Computed values

reaction Si(CH3)(N(C(CH3)(NCH3))(CH3))* → Me-amd* + SiCH3* on Co(0001), Me-amd: N,N'-dimethylacetamidinate
functional: r2SCAN+rVV10//rev-vdW-DF2
remark: the same calculation in rev-vdW-DF2 missed its lab check
intrinsic activation energy of the surface step, from the adsorbed reactant: 0.28 eV

amorphous In-Ga-Zn-O (In:Ga:Zn = 3:2:1), Ga atom (with a share of the trapped electrons; neighbours O at 1.86, 1.89 and 1.95 Å; nearest metal Zn at 2.71 Å; 1.67 Å from the defect) at an O vacancy (charge 0; the missing O was bonded to 2 In, 1 Ga and 1 Zn; nearest metals Zn at 1.5 Å, Ga at 1.7 Å, In at 2.2 Å, In at 2.7 Å and In at 3.2 Å)
functional: DFT (r2SCAN)
remark: such values missed their lab check; a learned potential made the glass; the sign means little, as η is near 1
⁷¹Ga quadrupole coupling constant (C_Q): 12.5 MHz
quadrupolar asymmetry: 0.91

the reaction MoOI3* → MoI3* + O* on Si-terminated Mo5Si3(110)
functional: r2SCAN+rVV10//rev-vdW-DF2
remark: the same calculation in rev-vdW-DF2 missed its lab check
intrinsic activation energy of the surface step, from the adsorbed reactant: 0.18 eV

HfSiO4 in I41/amd, N on O's site next to N on O's site, charge +1, spin 1/2, about C1 symmetry, nucleus: O with 1 Si at 1.61 Å and 2 Hf at 2.13 to 2.30 Å, 2.83 Å from the atom with the most spin
functional: hybrid DFT (HSE06)
remark: a lower, rearranged state exists
oxygen-17 hyperfine interaction tensor eigenvalue closest to zero: -0.48 MHz
¹⁷O principal hyperfine coupling constant (middle by magnitude): -0.59 MHz
largest-magnitude principal value of the ¹⁷O hyperfine tensor: -8.63 MHz
core spin-polarisation contribution to A_iso(¹⁷O): 2.02 MHz

cubic diamond (carbon), (Si_{C}–Mg_{C}) defect complex, charge +1, spin 1/2, about Cs symmetry, nucleus: C with 3 C at 1.52 to 1.54 Å and 1 Si at 1.82 Å, 3.0 Å from the atom with the most spin, mean of 2 alike
functional: DD-PBE0 on HSE06 geometries
remark: probably depends on the cell's size
carbon-13 contact hyperfine coupling: 2.19 MHz
anisotropic ¹³C HFC A_aniso (A∥ = A_iso + 2A_aniso): 2.72 MHz
N↑ − N↓ in the atom's Voronoi cell: 0.020 electrons

ordered Hf0.5Zr0.5O2 in Cmmm, #65, Co_{i} center
functional: hybrid DFT (HSE06)
remark: a lower state may be missing; a further charge may be stable; this method missed its lab check
minimum stable charge state: -1 e

rutile tin dioxide, W_{Sn} center, charge +1, spin 1/2, about D2h symmetry, nucleus: Sn with 6 O at 2.05 to 2.10 Å, 3.22 Å from the atom with the most spin, mean of 2 alike
functional: DD-PBE0 on HSE06 geometries
remark: sensitive to the k-mesh; the isotropic part lacks core polarization
a_iso(¹¹⁹Sn): -1243 MHz
anisotropic ¹¹⁹Sn hyperfine coupling constant b (A∥ = a + 2b): -17.3 MHz

theta-alumina, (N_{O}–F_{O}) defect complex, charge +1, spin 1/2, on the O site with 3 Al at a mean 1.83 Å and the O site with 3 Al at a mean 1.79 Å, about C1 symmetry, nucleus: Al with 3 O at 1.75 to 1.79 Å and 1 N at 1.83 Å, 1.83 Å from the atom with the most spin
functional: PBEsol on HSE06 geometries
remark: the isotropic part lacks core polarization
isotropic hyperfine parameter a for ²⁷Al: -29.0 MHz
²⁷Al dipolar hyperfine coupling b (A∥ = a_iso + 2b): -0.86 MHz